Simulation summary

## ZnAcGeI (space group R-3m)
r2SCAN+rVV10 results
ΔE_f: -1.0 eV atom⁻¹

## Ga3Cu2Mg (space group Immm)
r2SCAN results
ΔE_f: -0.1 eV atom⁻¹

## C5H2Cl2N4 (space group P212121)
r2SCAN+rVV10 results
ΔE_f: 0.0 eV atom⁻¹

## C30H22N6 (space group P-1)
r2SCAN+rVV10 results
ΔE_f: 0.1 eV atom⁻¹

## PuYK2Te4 (space group P2/m)
r2SCAN+rVV10 results
ΔE_f: -1.6 eV atom⁻¹

## Sr2Ca6Ru (space group Fm-3m)
r2SCAN results
ΔE_f: 0.0 eV atom⁻¹

## Cs5BiMo4O16 (space group C2/c)
r2SCAN results
ΔE_f: -2.2 eV atom⁻¹

## ordered Cs0.5K0.5CoBr3 (space group C2/c)
r2SCAN+U+rVV10 results
ΔE_f: -1.2 eV atom⁻¹

## ZnAu4Sc5 (space group P4/mmm)
r2SCAN results
ΔE_f: -0.8 eV atom⁻¹

## Rb3PCl6 (space group P21/c)
r2SCAN+rVV10 results
ΔE_f: -1.6 eV atom⁻¹

## TiCaGe3 (space group P63/mmc)
r2SCAN results
ΔE_f: -0.5 eV atom⁻¹

## RhBa2As (space group P21/m)
r2SCAN+rVV10 results
ΔE_f: -0.8 eV atom⁻¹

## ordered Cs0.5K0.375Na0.125Cl (space group R-3m)
r2SCAN+rVV10 results
ΔE_f: -2.2 eV atom⁻¹

## Ir2MgSi2 (space group I4/mmm)
r2SCAN results
ΔE_f: -0.7 eV atom⁻¹

## Y2Pd8As (space group P4/mmm)
r2SCAN results
ΔE_f: -0.8 eV atom⁻¹

## Rh3Sr2Ge5 (space group Ibam)
r2SCAN results
ΔE_f: -0.7 eV atom⁻¹

## ThV2O7·2H2O (space group P-1)
r2SCAN results
ΔE_f: -2.3 eV atom⁻¹

## TiGaCs2Br6 (space group Immm)
r2SCAN+U+rVV10 results
ΔE_f: -1.5 eV atom⁻¹

## IrMnKO6 (space group P312)
r2SCAN results
ΔE_f: -1.3 eV atom⁻¹

## V3Au (space group Cmmm)
r2SCAN results
ΔE_f: 0.0 eV atom⁻¹

## Ir4ZrY2Ge3 (space group P-4m2)
r2SCAN results
ΔE_f: -0.9 eV atom⁻¹

## NaP4N7 (space group C2/c)
r2SCAN results
ΔE_f: -0.6 eV atom⁻¹

## AuNi2CoN (space group P4/mmm)
r2SCAN results
ΔE_f: 0.0 eV atom⁻¹

## LaCa2BaTe4 (space group P2/m)
r2SCAN+rVV10 results
ΔE_f: -1.9 eV atom⁻¹